Simulation summary

Compound  Symmetry  Theory  Remark  Energy of mixing from YAlO3 and InAlO3 in the R-3c structure [meV/atom]
rhombohedral Al2InO6Y  R32  LAK  doubtful: it includes the strain energy of another functional's geometry  13.48